tetragonal BaHg2P2 (barium mercury phosphide) [I4/mmm, tetragonal]; RPBE; near-Fermi-level density of states (DOS, window half-width ≈ 0.2 eV) 0.353 states/eV per atom
cubic V-Zn compound VZn3 [Pm-3m, cubic]; DFT-LDA; near-Fermi-level density of states (DOS, window half-width ≈ 0.2 eV) 0.473 states/eV per atom; average Fermi velocity 3.734 10⁵ m/s